First-principles data

| Formula | Case | Functional | Remark | Initial-state O 1s core-level shift (CLS) from the mean O binding energy in the defect-free film [eV] | Initial-state O 1s core-level binding energy shift relative to the same atom in the defect-free structure [eV] |
|---|---|---|---|---|---|
| amorphous InGaZnO4 generated with a cooling rate of 270 K/ps | O atom (neighbours Ga at 1.89 Å (which has 5 O), Zn at 2.20 Å (4 O), In at 2.20 Å (6 O), In at 2.21 Å (5 O), Zn at 2.47 Å (4 O); 2.78 Å from the defect) at an O vacancy holding one H (charge +1; as H on metal; the missing O was bonded to 2 In and 2 Zn; nearest metals Zn at 1.7 Å, Zn at 2.0 Å, In at 2.1 Å, In at 3.0 Å and In at 3.5 Å) | r2SCAN | not checked against measurements; a learned potential made the glass; without the cell's charged background, about 0.2 eV higher per unit of positive charge; with the core hole its sign may differ | 0.44 | 0.36 |